First-principles data

| Crystal | Symmetry | Method | Result | experiment |
|---|---|---|---|---|
| triclinic PI4Cl3 | P-1 | DFT-HSE06 | computed minimum vertical gap between the valence and conduction bands 2.11 eV | - |
| orthorhombic Tl2HgBr4 | Pbam | DFT-PBEsol | Debye sound velocity 1.09 km s⁻¹; maximum sound velocity over all directions 2.23 km s⁻¹; minimum acoustic velocity v_min over all propagation directions 0.72 km s⁻¹; Zac (polycrystalline) 13.8 MRayl; Cahill minimum thermal conductivity κ_min at 300 K 0.22 W/(m·K) | - |
| orthorhombic NaTaO3 | Cmcm | DFT-r2SCAN | calculated density 7.11 g/cm3; formation energy ΔEcp relative to the most competing phases -53 meV atom⁻¹; cohesive energy (E_coh) 6.41 eV atom⁻¹ | NaTaO3 (Pnma): density = 7.127 g/cm³ (single crystal) |
| K2MgSnSe4 | I-42m | HSEsol | computed band gap 2.92 eV | - |
| cubic NaLiPb2F6 | Fm-3m | r²SCAN+rVV10 | calculated density 7.51 g/cm3; formation energy ΔEcp relative to the most competing phases 104 meV atom⁻¹; cohesive energy (E_coh) 4.12 eV atom⁻¹ | - |
| SrCaFe2O6 | R32 | r²SCAN+U | enthalpy of formation -2.22 eV atom⁻¹ | - |
| rhombohedral Li2FeO2 | R-3m | DFT-r2SCAN | maximum on-site magnetic moment 3.09 μB; magnetization 0.00 T; Fermi-level spin polarization magnitude 0.0 %; energy change from FM to the most stable non-FM ordering -4 meV per magnetic atom | - |
| tetragonal CaFe2AsP | P4/mmm | DFT-PBEsol | enthalpy of formation -0.77 eV atom⁻¹ | - |
| monoclinic Ba(O2)3 | C2/c | DFT-r2SCAN | magnetic moment 0.57 μB per atom | - |
| CoSi2O5 | Pc | r²SCAN+U | enthalpy of formation -2.65 eV atom⁻¹ | - |
| SiOI2 | Cmc21 | G0W0@r²SCAN (with r²SCAN's spin-orbit coupling added) | computed minimum direct band gap (G0W0+SOC) 6.15 eV; computed energy difference between the lowest direct and fundamental quasiparticle gaps (G₀W₀ including spin–orbit coupling) 0.30 eV | - |
| hexagonal Ta3CN | P6_3mc | r²SCAN+rVV10 | enthalpy of formation -0.89 eV atom⁻¹ | - |